First-principles data

With HSE06 ΔSCF on r2SCAN+rVV10 geometries, we obtain for a Hf atom (bonded to 4 N, and to 2 O of the surface) of intact adsorbed Hf(NMe2)4 on clean m-HfO2(-111) (0.76 nm⁻² coverage) (remark: not checked against measurements; less sure for a transition metal in a compound) a ΔE_b(Hf 4f7/2) with respect to Hf with 4 N nearest neighbors in gaseous Hf[N(CH3)2]4 of 0.37 eV.